Computed values

[MACE-MPA-0 (machine-learned potential)] MgNi2Te3 (space group #182) (remark: doubtful: the cell and its end members may not have kept one structure): enthalpy of mixing ΔH_mix from the P63/mmc end members MgTe and NiTe = 167.9 meV/atom